Computed values

a single germanium vacancy near the boundary between SiO2 and (001) Si0.75Ge0.25 pseudomorphically strained to silicon (at a depth of 0.5 Å in the Si0.75Ge0.25 from interface 1, with 1 Ge + 3 Si as nearest neighbors) was studied in r2SCAN (remark: one site in one model; one charge is only metastable; includes a wider rearrangement of the stack; a lower state of another sort isn't counted; the same calculation in HSE06 missed its lab check), where its transition level above valence band of Si0.75Ge0.25 (0/-2) equals 1.30 eV and its transition level above valence band of Si0.75Ge0.25 (-1/-2) equals 1.36 eV.